Q: What does DD-PBE0 on HSE06 geometries give for the Zn–In complex (Zn_{Si}–In_{Si}) in diamond cubic elemental silicon (space group Fd-3m) (charge 0, spin 1/2, about Cs symmetry, nucleus: Si with 1 Zn at 2.32 Å and 3 Si at 2.33 to 2.36 Å, 4.07 Å from the atom with the most spin) (remark: the cell is far too small for this state)?
A: The Voronoi spin population of the atom is 0.003 electrons.